Computed values

[r²SCAN] 4H-silicon carbide (P63mc), scandium-carbon pair (Sc_Si–C_i), in its lowest form at each charge (remark: not checked against measurements): lowest principal value of the elastic dipole (positive if it expands the crystal) (charge 0) = 9.8 eV, middle principal value of the elastic dipole (positive if it expands the crystal) (charge 0) = 28.9 eV, highest principal value of the elastic dipole (positive if it expands the crystal) (charge 0) = 45.2 eV
[r²SCAN] alpha-Al2O3 (R-3c), Zn on Al's site next to a vacancy of Al, in its lowest form at each charge (remark: the supercell may bias an open shell's anisotropy; not checked against measurements): lowest principal value of the elastic dipole (positive if it expands the crystal) (charge -2, Fermi level at the valence band top) = 3.5 eV, middle principal value of the elastic dipole (positive if it expands the crystal) (charge -2, Fermi level at the valence band top) = 18.4 eV, highest principal value of the elastic dipole (positive if it expands the crystal) (charge -2, Fermi level at the valence band top) = 19.9 eV